Calculated properties

niobium diboride [P6/mmm], Ge interstitial migration by r2SCAN meta-GGA (remark: not checked against measurements; the ideal crystal is unstable in this method) → true interstitial energy above the ground-state configuration on a host lattice site 3.30 eV
TiTaN2 [I41/amd], Si interstitial migration, atomically ordered alloy by RPBE on r2SCAN geometries (remark: not checked against measurements) → true interstitial energy above the ground-state configuration on a host lattice site 0.46 eV
titanium monosilicide [Pnma], Nb interstitial migration, b < c < a by PBEsol on r2SCAN geometries (remark: not checked against measurements) → true interstitial energy above the ground-state configuration on a host lattice site 0.72 eV